First-principles data

HSE06 hybrid DFT run on Fr3KBr4 (space group Cmmm, no. 65), -3% uniaxial strain along [010] finished: theoretical smallest direct gap = 4.910 eV, energy relative to the unstrained cell = 4.036 meV/atom, uniaxial stress, positive in tension = -0.917 GPa